tetragonal Ta$_4$NbMo$_5$ (space group No. 123), (110) surface, d$_{slab}$ = 4.5 Å by DFT-PBEsol → specific surface energy 3.0 J m-2
rhombohedral MgLa$_2$HfO$_6$ (space group No. 148), (11-20) surface, d$_{slab}$ = 5.7 Å by HISS (remark: doubtful: it includes the strain energy of another functional's geometry) → specific surface energy 1.1 J m-2
RbNa4I5 (space group C2/m), (110) surface, 8.8 Å film by HISS+SOC (remark: doubtful: it includes the strain energy of another functional's geometry) → specific surface energy 0.2 J m-2
GaAl3N2P2 (space group Cm), (010) surface, 3.5 Å film by DFT (LDA) (remark: doubtful: it includes the strain energy of another functional's geometry) → specific surface energy 0.6 J m-2
monoclinic Pd$_4$AuIn (space group No. 12), (100) surface, d$_{slab}$ = 16.8 Å by PET-MAD-S 1.6 (machine-learned potential) → specific surface energy 1.6 J m-2
orthorhombic Rh$_2$Ge (space group No. 62), (100) surface, d$_{slab}$ = 8.1 Å by DFT (r2SCAN) → specific surface energy 1.9 J m-2
tetragonal Zr$_3$Pd$_2$In (space group No. 123), (110) surface, d$_{slab}$ = 8.9 Å by hybrid DFT (HSE06) (remark: doubtful: it includes the strain energy of another functional's geometry) → specific surface energy 1.4 J m-2
monoclinic La$_6$BiSe$_5$ (space group No. 12), (010) surface, d$_{slab}$ = 19.5 Å by hybrid DFT (HSE06) (remark: doubtful: it includes the strain energy of another functional's geometry) → specific surface energy 0.9 J m-2